{"formula": "monoclinic hafnia", "case": "O vacancy complexed with C at the O position (V_O–C_O), charge -1, spin 1/2, on the O site with 4 Hf at a mean 2.20 Å and the O site with 3 Hf at a mean 2.08 Å, about C1 symmetry, nucleus: C with 4 Hf at 2.09 to 2.17 Å, part of the defect, 4.36 Å from the atom with the most spin", "xc": "HSE06 hybrid DFT", "¹³C hyperfine tensor eigenvalue with the smallest absolute value [MHz]": 2.49, "¹³C hyperfine tensor eigenvalue with the second-largest absolute value [MHz]": 3.47, "largest-magnitude principal component of the carbon-13 HFC tensor [MHz]": 16.0, "part of the ¹³C hyperfine constant a_iso due to core-electron spin polarization [MHz]": -3.52}
{"formula": "C", "sg": "Fd-3m", "case": "Cl on C's site, charge 0, spin 3/2, about C2v symmetry, nucleus: C with 3 C at 1.47 to 1.51 Å and 1 Cl at 1.73 Å, 3.03 Å from the atom with the most spin, mean of 2 alike", "xc": "HSE06 hybrid DFT", "remark": "the ground state is unsure", "¹³C hyperfine tensor eigenvalue with the smallest absolute value [MHz]": 34.5, "¹³C hyperfine tensor eigenvalue with the second-largest absolute value [MHz]": 35.4, "largest-magnitude principal component of the carbon-13 HFC tensor [MHz]": 69.8, "part of the ¹³C hyperfine constant a_iso due to core-electron spin polarization [MHz]": -13.0}
{"formula": "4H-silicon carbide", "case": "O at the C position complexed with B at the C position (O_C–B_C), 4H polytype, charge 0, spin 1/2, on the hexagonal site of C and the quasi-cubic site of C, about Cs symmetry, nucleus: C with 4 Si at 1.87 to 1.89 Å, 4.62 Å from the atom with the most spin", "xc": "HSE06 hybrid DFT", "¹³C hyperfine tensor eigenvalue with the smallest absolute value [MHz]": 14.9, "¹³C hyperfine tensor eigenvalue with the second-largest absolute value [MHz]": 15.0, "largest-magnitude principal component of the carbon-13 HFC tensor [MHz]": 20.1, "part of the ¹³C hyperfine constant a_iso due to core-electron spin polarization [MHz]": -1.48}
{"formula": "alpha-quartz silica", "sg": "P3_221", "case": "C at the O position complexed with C at the O position (C_O–C_O), charge -1, spin 1/2, about C1 symmetry, nucleus: C with 1 C at 1.48 Å and 2 Si at 1.80 to 1.81 Å, part of the defect and with the most spin", "xc": "HSE06 hybrid DFT", "¹³C hyperfine tensor eigenvalue with the smallest absolute value [MHz]": -10.5, "¹³C hyperfine tensor eigenvalue with the second-largest absolute value [MHz]": -12.1, "largest-magnitude principal component of the carbon-13 HFC tensor [MHz]": 91.1, "part of the ¹³C hyperfine constant a_iso due to core-electron spin polarization [MHz]": -38.8}
{"formula": "diamond cubic Si", "sg": "Fd-3m", "case": "interstitial C, charge -1, spin 1/2, about Cs symmetry, nucleus: C with 3 Si at 1.76 to 1.81 Å, part of the defect, 1.76 Å from the atom with the most spin", "xc": "HSE06 hybrid DFT", "remark": "rough, as it's sensitive to the k-mesh", "¹³C hyperfine tensor eigenvalue with the smallest absolute value [MHz]": 2.40, "¹³C hyperfine tensor eigenvalue with the second-largest absolute value [MHz]": 3.16, "largest-magnitude principal component of the carbon-13 HFC tensor [MHz]": 8.77, "part of the ¹³C hyperfine constant a_iso due to core-electron spin polarization [MHz]": -0.99}
{"formula": "baddeleyite (zirconium dioxide)", "case": "O vacancy complexed with C at the O position (V_O–C_O), charge +1, spin 1/2, on the O site with 4 Zr at a mean 2.21 Å and the O site with 3 Zr at a mean 2.09 Å, about C1 symmetry, nucleus: C with 4 Zr at 2.14 to 2.39 Å, part of the defect and with the most spin", "xc": "HSE06 hybrid DFT", "remark": "this charge is never the stable one", "¹³C hyperfine tensor eigenvalue with the smallest absolute value [MHz]": -28.6, "¹³C hyperfine tensor eigenvalue with the second-largest absolute value [MHz]": -30.3, "largest-magnitude principal component of the carbon-13 HFC tensor [MHz]": 143, "part of the ¹³C hyperfine constant a_iso due to core-electron spin polarization [MHz]": -68.2}